Compound  Symmetry  System  Functional  Remark  Smallest-magnitude principal value of the ¹⁷O hyperfine tensor [MHz]  ¹⁷O A-tensor eigenvalue of intermediate magnitude [MHz]  Principal component of A(¹⁷O) with the largest absolute value [MHz]  A_iso^core(¹⁷O) [MHz]
HfO2  Pca21  Ta on Hf's site next to interstitial H, charge -1, spin 1/2, about C1 symmetry, nucleus: O with 2 Hf at 2.05 to 2.11 Å, 1 Ta at 2.06 Å and 1 H at 2.28 Å, 2.06 Å from the atom with the most spin  HSE06  the electron may be partly the host's own  3.69  4.80  -14.1  3.33